Relaxed structures from a DFT study of a Ga vacancy near the interface of Al2O3 on As-terminated In0.5Ga0.5As(001)

They can include metastable forms and reference structures, such as a clean host or a free molecule. Learned potentials proposed many of the starting structures, and made any amorphous part.

A periodic cell (Al116As112Ga47H8In48O162, charge +2, net moment 1 μB), relaxed in HSE06:
493
Lattice="11.849 11.7451 0 -11.849 11.7451 0 -0.5169 -0.4714 31.2563" pbc="T T T"
As 4.191 4.774 0.203
As 0.899 12.44 0.205
As -3.885 13.811 0.234
As 7.915 13.816 0.196
As 4.13 16.471 0.181
As -3.744 19.485 0.245
As -3.751 7.802 0.254
H 5.225 17.517 0.349
As -1.245 4.907 0.394
H 5.289 5.804 0.413
As -1.23 16.561 0.405
As 0.652 6.538 0.477
As -8.535 9.11 0.452
As 0.64 18.216 0.501
As 3.43 9.335 0.608
As -2.25 9.73 0.645
As 9.573 9.689 0.614
As -9.392 11.181 1.346
In -6.132 8.768 1.521
In -0.065 14.471 1.544
In 5.747 8.729 1.551
Ga 2.639 11.466 1.59
Ga 8.428 11.739 1.66
In -6.128 14.709 1.733
In 5.713 14.699 1.664
Ga -3.342 11.77 1.758
Ga 2.634 5.78 1.853
Ga -2.901 6.017 1.877
In -0.156 8.649 1.878
Ga 2.601 17.466 1.901
Ga -2.86 17.66 1.871
In -0.238 20.276 1.878
In -0.443 3.165 2.081
As -7.787 13.098 2.991
As 4.104 13.069 2.988
As -4.476 4.423 3.098
As 10.006 13.033 3.147
As -1.772 13.143 3.119
As -4.457 16.173 3.126
As 4.18 7.215 3.195
As -4.663 10.213 3.185
As 7.229 10.181 3.184
As 4.191 18.94 3.153
As 1.387 21.793 3.209
As 1.393 10.151 3.308
As 1.407 15.842 3.271
As 1.511 4.207 3.373
As -1.717 7.335 3.511
As -1.749 19.009 3.536
In 5.642 11.686 4.624
In -6.217 11.769 4.619
Ga -3.147 14.595 4.607
Ga 8.648 14.6 4.626
In 5.731 5.749 4.695
Ga 2.804 8.669 4.696
In -0.263 11.638 4.673
In 11.687 11.632 4.656
Ga -8.891 14.485 4.734
Ga 2.847 14.477 4.681
In 5.723 17.485 4.692
Ga 2.858 20.378 4.687
In -0.126 5.732 4.817
Ga -3.233 8.794 4.759
Ga 8.65 8.781 4.775
In -0.115 17.383 4.766
As -7.705 10.198 6.118
As 4.134 10.185 6.147
As 1.421 13.048 6.129
As -10.396 13.072 6.129
As -4.523 13.126 6.092
As 7.302 13.106 6.087
As 4.172 15.973 6.15
As -1.813 4.259 6.152
As 4.196 4.276 6.209
As -4.569 7.247 6.158
As 1.46 7.234 6.212
As 7.289 7.258 6.17
As -1.824 10.211 6.197
As 10.085 10.213 6.167
As -1.808 16 6.172
As 1.45 18.945 6.153
In -0.166 2.797 7.595
Ga -3.179 5.776 7.617
In -6.136 8.732 7.636
In -0.203 8.702 7.632
Ga -9.079 11.593 7.645
Ga 2.763 11.609 7.647
Ga -3.179 11.682 7.625
Ga 8.7 11.676 7.604
In -0.164 14.537 7.606
Ga -3.165 17.522 7.619
Ga 2.797 17.467 7.612
In -0.177 20.417 7.616
Ga 2.799 5.741 7.651
In 5.72 8.731 7.65
In -6.069 14.544 7.661
In 5.755 14.542 7.652
As -4.522 4.302 9.098
As 1.405 4.279 9.077
As -1.804 7.226 9.093
As 4.144 7.221 9.092
As -10.442 10.133 9.105
As 1.404 10.147 9.115
As -4.521 10.193 9.09
As 7.35 10.199 9.078
As -7.696 13.073 9.101
As -1.776 13.101 9.08
As 4.152 13.073 9.11
As 10.076 13.104 9.068
As 1.413 16.026 9.073
As -4.511 16.058 9.111
As 4.14 18.949 9.064
As -1.794 18.977 9.091
Ga -3.124 2.834 10.535
Ga 2.782 2.818 10.548
In -0.224 5.721 10.549
Ga -3.118 14.585 10.54
In -0.216 17.467 10.546
In -0.192 -0.118 10.551
In 5.709 5.759 10.585
Ga 2.77 8.646 10.569
Ga -3.161 8.724 10.574
Ga 8.701 8.731 10.573
In -6.095 11.627 10.605
In -0.193 11.634 10.565
In 5.768 11.628 10.599
Ga 2.785 14.572 10.554
In 5.702 17.5 10.575
Ga 2.773 20.375 10.558
As 1.382 1.391 11.996
As -4.548 7.233 12.013
As 1.365 7.176 12.01
As -7.665 10.069 11.996
As 4.194 10.079 11.999
As 1.389 13.142 12.004
As -4.483 13.159 12.02
As 7.371 13.157 12.025
As 1.368 18.922 12.013
As -4.544 18.993 12.015
As -1.766 4.228 12.053
As 4.132 4.266 12.061
As -1.769 10.181 12.051
As 10.086 10.187 12.053
As -1.76 15.98 12.056
As 4.135 16.013 12.068
Ga -9.058 11.601 13.315
Ga 2.805 11.61 13.323
Ga -3.193 5.719 13.418
Ga -3.189 17.477 13.414
Ga 2.679 5.688 13.502
In -0.186 8.665 13.505
Ga -3.091 11.74 13.493
Ga 8.764 11.739 13.503
In -6.053 14.597 13.549
Ga 2.678 17.434 13.507
In -0.18 20.416 13.508
In -0.164 2.803 13.605
In -6.099 8.652 13.591
In 5.753 8.661 13.602
In -0.159 14.556 13.605
In 5.799 14.596 13.554
As -10.416 10.255 14.831
As 1.433 10.251 14.817
As -7.705 13.009 14.792
As 4.157 13.01 14.809
As 4.014 7.145 14.948
As -1.868 7.151 14.873
As -4.446 10.273 14.89
As 7.408 10.28 14.906
As -1.87 18.909 14.873
As 4.017 18.89 14.949
As 1.393 4.254 15.143
As -4.533 4.418 15.062
As -1.709 13.1 15.14
As -4.539 16.176 15.051
As -1.707 1.35 15.151
As 1.395 16 15.152
Ga -3.061 8.788 16.303
Ga 8.79 8.792 16.32
Ga -9 8.873 16.306
Ga 2.848 8.88 16.303
In -6.232 11.545 16.359
In 5.641 11.563 16.391
Ga -9.062 14.281 16.417
Ga 2.794 14.282 16.427
Ga -3.137 2.938 16.476
In -0.312 5.798 16.484
Ga -3.139 14.696 16.453
In -0.317 17.552 16.476
In 5.518 5.732 16.573
In -11.927 11.523 16.618
In -0.077 11.523 16.596
In 5.52 17.472 16.569
As -5.264 7.979 17.506
As 0.734 8.001 17.504
As 6.579 7.981 17.516
As 0.743 19.742 17.501
H -3.426 12.083 17.711
As -4.535 13.12 17.728
H 8.452 12.083 17.756
As -9.708 12.325 17.786
As 2.133 12.318 17.779
As 7.342 13.118 17.787
As -7.264 15.255 17.758
As 4.595 15.26 17.765
As -1.21 9.488 17.905
As -7.144 9.605 17.882
As 4.697 9.609 17.88
As -1.199 21.225 17.925
As -1.829 4.498 18.245
As -1.854 16.276 18.244
H 1.06 19.438 18.95
H 1.044 7.706 18.957
Al 3.018 3.95 19.43
Al 3.021 15.682 19.435
O -2.257 11.527 19.745
O 1.428 16.412 19.745
O 1.417 4.637 19.773
O -4.934 5.878 19.807
O 9.615 11.472 19.769
O -4.969 17.637 19.835
Al -0.162 3.724 19.883
Al -4.908 7.823 19.892
Al 6.911 7.836 19.909
O -0.01 13.744 19.922
Al -0.158 15.533 19.863
O -0.001 1.935 19.973
Al -3.177 5.702 19.955
Al -3.216 17.45 19.973
Al -10.273 12.788 20.078
Al 1.551 12.802 20.061
Al -4.408 13.488 20.143
O -4.909 9.596 20.188
O 6.939 9.605 20.197
Al 7.482 13.479 20.219
O -7.356 12.087 20.322
O 4.51 12.1 20.337
O -3.069 7.48 20.416
Al -1.472 12.868 20.408
O -3.077 19.221 20.4
Al -1.424 1.006 20.531
O 3.835 5.155 20.547
Al -3.536 10.665 20.472
Al 8.325 10.657 20.531
O -2.759 14.121 20.487
O -2.687 2.283 20.575
Al -6.243 10.803 20.58
Al 5.617 10.813 20.6
O 3.838 16.889 20.567
O -9.096 14.248 20.699
O 2.741 14.239 20.661
O -5.758 14.526 20.721
O 6.107 14.519 20.74
Al -6.347 5.718 20.84
Al -7.346 13.695 20.762
Al 4.5 13.71 20.778
Al 5.478 5.736 20.881
O -4.741 11.907 20.902
O 7.12 11.898 20.952
Al 2.149 17.57 21.031
Al 2.153 5.823 21.051
O -6.372 7.486 21.057
O 5.449 7.502 21.093
O 1.038 11.623 21.237
O -10.702 11.647 21.312
O 2.625 7.515 21.382
O 2.657 19.26 21.353
O -0.667 3.819 21.622
O -3.049 4.903 21.557
O 0.423 6.313 21.646
O -0.691 15.605 21.606
O -3.116 16.693 21.608
O 0.397 18.134 21.563
Al -2.011 19.986 21.648
Al -2.076 8.253 21.726
O -0.347 8.829 21.829
O -0.306 20.646 21.787
Al -7.676 8.303 21.949
O -2.733 9.917 21.88
O 9.12 9.854 21.893
Al 4.129 8.323 21.987
O -7.116 10.028 22.004
O 4.73 10.037 22.006
Al -2.534 15.058 22.017
Al -2.461 3.282 22.057
O -1.404 12.62 22.217
O -1.294 0.66 22.316
Al 0.619 10.357 22.303
Al 1.098 19.626 22.279
O -5.576 5.113 22.374
Al 1.065 7.822 22.36
O -5.615 16.838 22.41
Al 0.627 22.151 22.363
O 2.093 4.766 22.527
O -7.428 14.341 22.532
O 4.404 14.42 22.512
Al -5.665 15.039 22.473
Al 6.184 15.058 22.488
O 1.983 16.522 22.504
Al 0.186 16.764 22.636
Al 2.722 3.153 22.654
Al 0.283 4.887 22.668
O -4.056 14.238 22.67
O 7.816 14.305 22.673
Al 2.701 14.951 22.728
Al -3.891 5.767 22.863
Al -3.938 17.64 22.909
O -2.736 7.149 23.006
O -9.891 9.418 22.961
O 1.915 9.396 22.974
Al -2.085 11.105 22.995
O -2.568 18.905 22.984
Al 9.728 10.813 23.243
O 1.239 2.51 23.297
Al -0.432 13.669 23.287
O 1.238 14.171 23.279
Al -0.358 1.772 23.355
Al -7.068 10.929 23.595
Al 4.789 11.005 23.555
O -1.67 2.914 23.734
O -7.715 7.702 23.661
O 4.073 7.72 23.692
O -0.514 10.736 23.706
O 5.89 12.54 23.747
O -1.75 14.792 23.678
O -6.012 12.432 23.785
O -0.457 22.337 23.857
O -3.39 11.676 23.991
O 8.471 11.764 24.021
Al -4.402 13.147 24.021
Al 7.489 13.226 24.017
O 1.26 19.087 23.977
O 1.204 7.352 24.082
O 3.539 12.267 24.111
O 7.056 7.073 24.165
O -3.466 4.764 24.312
O -0.339 5.132 24.338
O -5.705 9.932 24.341
O -8.415 12.291 24.312
O -5.739 14.849 24.328
O 6.096 14.976 24.334
O -0.438 16.992 24.331
Al -9.202 8.536 24.438
O 6.115 10.047 24.36
Al 4.621 13.719 24.43
O -3.559 16.616 24.391
O -4.849 6.723 24.474
Al 2.562 8.589 24.524
O 9.026 9.439 24.521
Al -7.221 13.657 24.468
O 3.158 15.001 24.617
Al -3.095 19.467 24.596
Al 5.37 7.172 24.736
Al -3.109 7.503 24.732
O -2.859 9.186 24.729
O -8.616 14.945 24.7
Al -6.563 7.119 24.848
O -8.077 9.95 24.824
O 3.753 9.964 24.816
O 0.253 1.161 24.919
Al -1.846 4.283 24.909
Al -4.094 10.311 24.924
O -0.056 13.086 24.919
Al -1.908 16.061 24.907
Al -5.19 4.801 25.048
Al 7.696 10.452 24.952
Al -5.192 16.349 25.088
Al 1.646 2.255 25.22
O 5.095 5.465 25.217
Al 1.496 14.061 25.198
Al 0.781 6.174 25.307
Al -0.169 11.404 25.309
O 4.934 17.189 25.305
Al 0.705 18.055 25.26
Al -11.986 11.316 25.431
Al 3.004 11.423 25.64
Al 3.587 4.614 25.781
O 1.322 10.681 25.847
Al -8.821 11.311 25.8
O -3.932 13.376 25.781
O 7.871 13.444 25.792
Al 3.46 16.305 25.809
O 2.409 5.843 25.925
O -2.223 6.721 25.98
Al -6.461 9.804 25.976
Al 5.299 9.83 25.96
O 2.225 17.496 25.969
O -2.39 18.787 25.989
O -10.536 10.547 26.085
O 2.446 19.972 26.183
O 1.03 3.448 26.307
O -6.511 8.065 26.345
O 5.321 8.069 26.275
O 2.245 8.401 26.289
O 2.428 12.982 26.29
O -6.885 13.673 26.293
O 4.891 13.773 26.258
O 0.886 15.248 26.282
O -1.514 11.765 26.447
O 10.321 11.879 26.43
O -2.019 15.199 26.444
O -1.961 3.455 26.461
Al -2.378 1.706 26.602
O -4.732 10.25 26.569
O 7.107 10.186 26.582
Al -2.299 13.393 26.575
O -5.021 4.197 26.7
O -9.413 12.801 26.704
Al -5.254 14.054 26.748
Al 6.519 14.183 26.675
O -5.043 15.824 26.74
O 0.186 18.984 26.694
O 4.41 11.094 26.847
O 0.289 6.708 26.932
O -7.363 11.023 26.873
Al 0.985 20.712 26.975
Al -1.311 7.525 27.246
O -0.709 9.213 27.222
Al 1.128 9.512 27.292
Al -1.57 19.539 27.338
O 3.627 3.907 27.425
O -0.766 21.192 27.371
Al 2.153 6.959 27.461
Al 3.452 13.742 27.535
O 3.406 15.577 27.488
Al 2.203 18.572 27.487
Al -8.191 13.866 27.584
Al -1.199 10.795 27.939
Al 1.116 3.676 28.005
Al 5.206 7.607 28.008
Al 10.632 11.053 28.032
Al 1.083 15.373 27.983
Al -6.658 7.607 28.076
O 3.85 6.516 28.222
Al -4.108 9.979 28.202
Al 7.728 9.989 28.222
O 3.863 18.185 28.234
Al -2.139 3.719 28.295
Al -5.059 4.876 28.316
O -3.374 8.415 28.268
O 0.49 11.078 28.332
O -2.451 13.637 28.346
O 6.863 13.768 28.334
Al -2.165 15.416 28.297
Al -5.093 16.585 28.33
O -3.278 20.175 28.277
O -2.516 1.956 28.371
O 6.614 6.593 28.404
O -4.917 13.719 28.407
O -5.262 6.6 28.482
Al -10.109 12.328 28.541
O 1.748 20.116 28.501
O 1.782 8.424 28.626
Al -7.053 11.165 28.627
Al 4.75 11.19 28.609
O 1.843 13.844 28.643
O 1.517 17.151 28.575
O -0.484 4.129 28.7
O 1.708 5.311 28.677
O -2.767 11.074 28.688
O 9.009 11.142 28.688
O -11.689 11.773 28.691
O -0.519 15.799 28.726
O 2.026 2.329 28.753
O -3.368 4.922 28.768
O -7.201 9.136 28.803
O 4.709 9.138 28.751
O -3.391 16.633 28.754
O -1.508 18.478 28.801
O -1.496 6.764 28.862
O -7.332 13.033 28.927
O 4.442 13.057 28.881
Al 3.642 4.894 28.976
O -8.932 11.055 29.024
O -5.265 11.093 29.005
O 6.547 11.133 28.975
Al 3.754 16.558 28.978
Al -3.385 6.864 29.116
Al 7.944 12.557 29.136
Al -3.402 18.555 29.102
O 2.987 11.016 29.17
Al -3.816 12.505 29.19
O -6.382 15.805 29.228
O 5.465 15.823 29.17
Al -0.047 5.777 29.303
Al 1.546 12.162 29.332
Al -8.911 9.303 29.425
Al -0.147 17.448 29.367
Al 3.061 9.256 29.552
Al 5.674 14.066 29.635
Al -6.107 14.064 29.716
H -2.346 21.168 30.446
H -2.362 9.476 30.47

A periodic cell (Al116As112Ga47H8In48O162, charge +1), relaxed in HSE06:
493
Lattice="11.849 11.7451 0 -11.849 11.7451 0 -0.5169 -0.4714 31.2563" pbc="T T T"
As 4.126 4.768 0.208
As -3.8 7.756 0.186
As 0.902 12.47 0.186
As 7.951 13.79 0.22
As 4.149 16.441 0.186
As -3.763 19.527 0.24
As -3.936 13.84 0.252
As -1.248 16.558 0.296
As 0.625 18.223 0.262
As -1.202 4.859 0.379
H 5.233 5.794 0.4
As -10.777 12.532 0.392
H 5.234 17.487 0.412
As 0.651 6.538 0.484
As 3.411 9.35 0.628
As -2.317 9.697 0.602
As 9.575 9.716 0.619
In -6.558 8.869 0.991
In 5.74 8.759 1.542
In -0.118 14.487 1.504
In -0.09 2.838 1.641
Ga 2.614 11.485 1.594
In -6.157 14.749 1.634
In 5.696 14.69 1.646
As -9.008 11.534 1.699
Ga -3.437 11.727 1.719
Ga 8.48 11.763 1.729
In -0.152 20.302 1.725
Ga -2.901 5.98 1.784
In -0.217 8.649 1.847
Ga 2.499 17.454 1.766
Ga -2.844 17.684 1.806
Ga 2.599 5.785 1.896
As -4.892 10.114 2.932
As 4.024 19.086 2.915
As -4.509 4.448 3.043
As 4.083 13.074 2.978
As -1.839 13.122 3.057
As -7.786 13.2 3.13
As 10.021 13.181 3.085
As -4.494 16.189 3.096
As 4.159 7.238 3.182
As 7.213 10.199 3.184
As 1.351 15.868 3.217
As 1.37 21.929 3.18
As 1.38 4.211 3.318
As 1.341 10.152 3.277
As -1.695 19.07 3.444
As -1.798 7.333 3.455
Ga -3.186 14.589 4.549
In 5.623 17.608 4.473
Ga -3.368 8.805 4.613
In -6.197 11.644 4.589
In -0.316 11.648 4.628
In 5.614 11.696 4.618
In 11.555 11.7 4.606
Ga 2.805 14.509 4.623
Ga 8.624 14.637 4.569
Ga 2.782 20.432 4.612
In 5.695 5.765 4.674
Ga 2.754 8.677 4.671
Ga 8.643 8.781 4.721
In -0.156 17.401 4.722
Ga 2.752 2.844 4.773
In -0.213 5.731 4.756
As -4.578 13.124 6.034
As 7.275 13.141 6.049
As 4.142 16.063 6.028
As -1.873 4.281 6.135
As -4.665 7.266 6.063
As 7.277 7.263 6.13
As -7.767 10.192 6.099
As -1.926 10.205 6.093
As 4.091 10.192 6.121
As 10.038 10.224 6.143
As -10.484 13.062 6.127
As 1.378 13.069 6.075
As -1.853 16.007 6.12
As 1.412 18.975 6.097
As 4.154 4.284 6.183
As 1.393 7.229 6.158
In -0.277 8.718 7.55
In -0.234 2.821 7.584
Ga -3.254 5.803 7.553
Ga 2.744 5.763 7.616
In -6.182 8.73 7.604
In 5.692 8.738 7.607
Ga -9.123 11.609 7.626
Ga 2.716 11.631 7.602
Ga -3.223 11.678 7.569
Ga 8.646 11.695 7.571
In -6.118 14.536 7.626
In -0.204 14.55 7.56
In 5.706 14.607 7.559
Ga -3.198 17.523 7.587
Ga 2.766 17.495 7.55
In -0.211 20.437 7.578
As -1.867 7.249 9.037
As -1.821 13.106 9.028
As 4.114 13.119 9.038
As 1.379 16.047 9.018
As 4.094 18.959 9.04
As -4.577 4.329 9.058
As 1.362 4.295 9.052
As 4.108 7.231 9.053
As -10.483 10.144 9.086
As -4.566 10.202 9.051
As 1.341 10.158 9.052
As 7.307 10.21 9.05
As -7.738 13.081 9.084
As 10.023 13.113 9.053
As -4.553 16.055 9.071
As -1.825 18.985 9.056
In -0.232 -0.104 10.532
Ga 2.74 2.836 10.528
Ga -3.177 2.858 10.503
In -0.278 5.749 10.506
Ga -3.203 8.739 10.542
Ga 2.72 8.667 10.518
Ga 8.664 8.738 10.541
In -0.235 11.645 10.525
In 5.719 11.665 10.545
Ga -3.156 14.585 10.506
Ga 2.746 14.59 10.509
In -0.245 17.478 10.513
Ga 2.734 20.387 10.54
In 5.67 5.764 10.55
In -6.13 11.633 10.583
In 5.659 17.515 10.554
As 4.148 10.107 11.949
As 1.348 1.403 11.978
As -1.809 4.249 12.021
As 4.098 4.276 12.041
As 1.323 7.195 11.975
As 7.273 7.247 11.984
As -4.588 7.251 11.991
As -7.7 10.08 11.98
As -1.807 10.194 12.024
As 10.048 10.192 12.03
As -4.516 13.164 11.999
As 1.349 13.157 11.964
As 7.325 13.173 11.997
As -1.792 15.984 12.02
As 4.094 16.02 12.042
As 1.333 18.927 11.996
Ga -9.086 11.617 13.305
Ga 2.765 11.63 13.296
Ga -3.23 5.739 13.399
Ga -3.218 17.476 13.393
Ga 2.64 5.706 13.475
In -0.219 8.684 13.486
In 5.714 8.681 13.549
Ga -3.124 11.745 13.481
Ga 8.725 11.752 13.474
In -6.084 14.604 13.534
In 5.76 14.609 13.538
Ga 2.646 17.437 13.492
In -0.218 20.421 13.491
In -0.201 2.825 13.578
In -6.132 8.667 13.582
In -0.194 14.564 13.583
As -10.45 10.261 14.808
As 1.401 10.271 14.802
As -7.727 13.018 14.789
As 4.117 13.025 14.796
As -1.902 7.169 14.857
As 3.988 7.165 14.912
As -4.479 10.286 14.889
As 7.371 10.285 14.873
As -1.898 18.903 14.86
As 3.989 18.892 14.933
As -4.568 4.435 15.047
As -4.559 16.173 15.041
As -1.737 1.364 15.124
As 1.359 4.269 15.124
As -1.738 13.105 15.128
As 1.36 16.005 15.138
Ga -3.096 8.796 16.305
Ga 8.752 8.793 16.293
Ga -9.023 8.884 16.282
Ga 2.825 8.893 16.28
In -6.253 11.563 16.378
In 5.605 11.565 16.366
Ga -9.082 14.3 16.412
Ga 2.76 14.292 16.431
Ga -3.163 2.953 16.457
In 5.491 5.749 16.542
In -0.35 5.811 16.47
Ga -3.166 14.688 16.465
In -0.347 17.55 16.482
In -11.952 11.536 16.598
In -0.104 11.537 16.6
In 5.493 17.49 16.572
As -5.294 7.992 17.528
As 0.713 8.011 17.481
As 6.56 7.985 17.51
As 0.713 19.752 17.486
H -3.429 12.079 17.73
H 8.422 12.088 17.711
As -7.279 15.286 17.738
As -9.736 12.337 17.773
As 2.104 12.332 17.788
As -4.537 13.115 17.771
As 7.314 13.124 17.756
As 4.544 15.29 17.775
As -1.232 9.493 17.9
As -7.188 9.61 17.869
As 4.678 9.612 17.865
As -1.234 21.235 17.894
As -1.855 4.516 18.254
As -1.847 16.253 18.267
H 1.033 7.713 18.931
H 1.028 19.461 18.939
Al 3.031 3.948 19.449
Al 3.003 15.726 19.477
O 9.608 11.517 19.736
O 1.43 4.657 19.766
O -2.255 11.52 19.769
O 1.404 16.432 19.815
O -4.952 17.641 19.837
Al -0.148 3.745 19.868
O -4.976 5.92 19.856
Al 6.932 7.839 19.905
Al -4.947 7.852 19.93
Al -0.165 15.508 19.916
O 0.017 1.955 19.985
Al -3.217 5.724 19.982
O -0.003 13.721 19.998
Al -3.199 17.45 19.989
Al -10.257 12.786 20.087
Al 1.566 12.807 20.092
O -4.916 9.621 20.225
O 6.957 9.611 20.185
Al -4.371 13.485 20.201
Al 7.485 13.486 20.185
O -7.333 12.083 20.344
O 4.532 12.107 20.311
O -3.076 7.497 20.41
O -3.055 19.226 20.402
Al -1.434 1.051 20.5
O -2.696 2.335 20.527
Al -3.519 10.676 20.54
Al 8.346 10.667 20.509
Al -1.443 12.801 20.529
O 3.845 5.154 20.578
Al 5.635 10.822 20.596
O -2.71 14.087 20.55
O 3.82 16.922 20.606
Al -6.221 10.821 20.673
O -9.077 14.24 20.668
O 2.757 14.253 20.677
O -5.743 14.528 20.731
O 6.121 14.537 20.71
Al -7.335 13.692 20.792
Al 4.518 13.719 20.754
Al 5.497 5.742 20.889
Al -6.375 5.76 20.912
O 7.136 11.907 20.932
O -4.724 11.917 20.973
Al 2.154 5.832 21.054
O -6.409 7.523 21.133
O 5.473 7.508 21.092
Al 2.126 17.588 21.115
O -10.666 11.604 21.294
O 1.118 11.629 21.288
O 2.651 7.517 21.402
O 2.618 19.261 21.489
O -0.685 3.87 21.594
O -3.093 4.96 21.606
O 0.416 6.379 21.608
O -3.096 16.694 21.619
Al -2.011 8.251 21.672
O -0.683 15.609 21.652
O 0.392 18.118 21.721
Al -1.985 19.986 21.661
O -0.307 8.883 21.847
O -2.713 9.879 21.9
O 9.163 9.873 21.864
O -0.283 20.625 21.883
Al -2.487 3.328 22.016
Al 4.16 8.318 21.997
O 4.749 10.036 21.996
Al -2.498 15.065 22.05
Al -7.721 8.318 22.072
O -7.115 10.034 22.069
O -1.312 0.718 22.276
O -1.349 12.494 22.31
O -5.59 5.12 22.424
Al 1.095 7.854 22.374
Al -11.158 10.386 22.383
Al 0.641 10.399 22.371
O -5.591 16.864 22.425
O 2.013 4.755 22.514
O -7.42 14.376 22.527
O 4.445 14.392 22.502
Al -5.655 15.062 22.481
Al 6.207 15.063 22.462
Al 1.074 19.581 22.501
Al 0.215 4.978 22.637
O 7.825 14.295 22.646
O 2.019 16.505 22.563
Al 2.73 3.186 22.738
O -4.039 14.294 22.681
Al 2.743 14.931 22.739
Al 0.219 16.7 22.732
Al -3.906 5.882 22.931
Al -3.902 17.631 22.934
O -2.574 7.167 22.995
O 1.938 9.402 23.017
O -2.556 18.901 22.982
O -9.907 9.382 23.111
Al -2.117 10.848 23.248
Al 9.784 10.849 23.2
Al -0.404 1.823 23.334
O 1.265 2.412 23.311
Al -0.412 13.594 23.347
O 1.263 14.175 23.311
Al -7.05 10.959 23.634
Al 4.819 10.973 23.556
O -1.712 2.983 23.674
O 4.121 7.719 23.705
O 5.931 12.476 23.744
O -1.726 14.744 23.712
O -7.759 7.714 23.778
O -0.441 10.717 23.834
O -5.947 12.477 23.78
O -0.401 22.463 23.835
O -3.381 11.752 24.047
O 8.51 11.756 23.992
Al -4.366 13.216 24.041
Al 7.511 13.215 24.006
O 1.25 7.307 24.076
O 3.571 12.249 24.107
O -8.299 12.226 24.173
O 1.187 19.078 24.238
O -0.374 5.156 24.329
O -4.753 7.018 24.261
O 6.154 9.987 24.34
O -5.724 14.886 24.336
O 6.151 14.88 24.316
O -4.733 18.783 24.256
O -3.505 4.838 24.39
O -5.728 9.996 24.431
Al 4.674 13.67 24.429
O -3.513 16.601 24.413
O -0.377 16.904 24.427
Al 2.598 8.571 24.539
O 9.088 9.431 24.501
Al -7.203 13.666 24.452
O 3.237 3.269 24.629
Al -3.037 7.701 24.637
O -2.812 9.424 24.551
O 3.257 15.018 24.62
Al -2.995 19.456 24.614
Al -9.277 8.558 24.662
Al -6.449 7.162 24.807
Al 5.406 7.175 24.772
O 3.794 9.959 24.828
Al -1.862 4.27 24.904
O -8.082 9.944 24.935
Al 7.738 10.431 24.905
Al -1.878 16.018 24.943
O 0.012 1.357 25.002
Al -4.141 10.436 24.997
O 0.023 13.13 25.01
Al -5.158 4.627 25.099
Al -5.168 16.381 25.098
Al 1.555 2.358 25.218
Al 1.576 14.111 25.21
O 5.107 5.474 25.255
Al 0.822 6.116 25.31
O 5.111 17.202 25.274
Al -11.921 11.421 25.416
Al -0.105 11.454 25.405
Al 0.773 17.866 25.492
Al -8.817 11.425 25.734
Al 3.057 11.428 25.658
Al 3.599 4.596 25.806
O -3.928 13.411 25.829
O 7.961 13.378 25.797
Al 3.586 16.343 25.813
O 2.467 5.872 25.935
O 1.386 10.722 25.919
O -2.15 18.778 25.935
O -2.241 6.964 25.955
Al 5.352 9.829 25.958
O -10.47 10.695 26.04
O 2.47 17.642 26.017
Al -6.528 9.827 26.06
O 4.998 13.657 26.246
O 1.008 3.611 26.281
O -6.491 8.061 26.338
O 5.347 8.08 26.307
O 2.259 8.42 26.297
O -9.376 13.023 26.319
O 2.506 13.017 26.283
O -6.889 13.682 26.278
O 1.064 15.394 26.267
O 2.247 20.141 26.449
O -1.944 3.423 26.453
O -1.489 11.806 26.504
O 10.431 11.778 26.547
O -1.982 15.195 26.494
Al -2.264 1.64 26.6
O 7.167 10.215 26.55
O -4.742 10.253 26.64
Al -2.31 13.417 26.647
Al 6.608 14.047 26.732
O -5.048 15.849 26.749
O 6.858 15.808 26.737
Al -5.277 14.083 26.757
O 0.321 6.712 26.908
O 4.455 11.068 26.867
O -7.462 11.066 26.98
Al -1.246 7.549 27.248
O 0.3 18.408 27.203
O -0.678 9.246 27.26
Al 1.164 9.538 27.322
O 3.609 15.553 27.437
Al -1.495 19.464 27.391
O -0.612 21.012 27.434
O 3.527 3.832 27.452
Al 2.163 6.973 27.454
Al 3.571 13.736 27.517
Al -8.313 13.76 27.543
Al 1.23 21.263 27.508
Al 2.277 18.689 27.586
Al 1.153 3.6 28.007
Al 5.203 7.61 28.035
Al -1.183 10.82 27.995
Al 1.177 15.352 28.001
Al -6.525 7.566 28.056
Al 10.763 10.878 28.074
O 3.849 6.506 28.228
Al 7.805 9.979 28.182
O -3.259 20.15 28.201
Al -2.102 3.659 28.308
Al -5.015 4.79 28.34
Al -4.117 10.002 28.287
Al -5.1 16.597 28.339
O 3.953 18.229 28.296
O -2.409 1.88 28.376
O -5.156 6.524 28.388
O 6.611 6.605 28.424
O -3.391 8.449 28.366
O 0.514 11.105 28.362
O -2.448 13.678 28.421
O 6.96 13.718 28.395
O -4.932 13.759 28.418
Al -2.125 15.457 28.376
O -11.237 11.11 28.535
O 1.808 8.433 28.636
Al 4.808 11.162 28.627
O 1.928 13.84 28.628
O -0.436 15.87 28.624
O 1.926 2.083 28.688
O -0.448 4.052 28.706
O 1.71 5.256 28.709
O -2.764 11.116 28.718
O 9.135 11.07 28.736
Al -7.024 11.21 28.718
O 1.82 16.974 28.689
O -3.322 4.848 28.766
O -1.473 6.725 28.823
O -6.975 9.109 28.807
O 4.726 9.137 28.796
O -3.404 16.644 28.76
O 1.982 20.178 28.847
O 4.525 13.029 28.88
O -7.372 13.061 28.919
O -1.583 18.476 28.872
Al 3.619 4.879 28.967
O 6.632 11.094 28.964
Al 3.71 16.567 28.966
Al -0.007 17.588 28.975
Al -3.358 6.837 29.105
O -5.241 11.173 29.061
Al -3.418 18.568 29.115
O 3.026 11.023 29.183
Al 8.041 12.498 29.187
Al -3.824 12.551 29.215
O -6.42 15.842 29.218
O 5.503 15.795 29.223
Al -0.057 5.7 29.333
Al 1.6 12.176 29.341
O -8.686 10.942 29.515
Al -10.118 12.167 29.492
Al 3.073 9.267 29.578
Al 5.735 14.048 29.667
Al -6.15 14.1 29.689
Al -8.505 9.148 29.784
H -2.381 9.471 30.447
H 9.433 9.482 30.438
